First-principles data

Task: estimate the GFN1-xTB (tight binding) result for Sn4Si3C [Pm].
Answer: lowest optical phonon at the zone centre (negative if imaginary) 66.67 cm⁻¹

Task: estimate the DFT-LDA result for In$_{2}$GaAsSb$_{2}$ [P3m1, #156] (at 1.5 GPa).
Answer: lowest optical phonon at the zone centre (negative if imaginary) 31.87 cm⁻¹

Task: estimate the GGA-PBEsol result for YGaAl$_{2}$N$_{4}$ [P-42m, #111] (on the lattice of ScGaAl2N4).
Answer: lowest optical phonon at the zone centre (negative if imaginary) 166.6 cm⁻¹

Q: What does GFN1-xTB (tight binding) give for Al4As3P [P-43m]?
A: The lowest optical phonon at the zone centre (negative if imaginary) is 66.26 cm⁻¹.